r²SCAN predicts that BaZnGa2Ge (I-4m2, No. 119) has a volume of 22 Å³ per atom.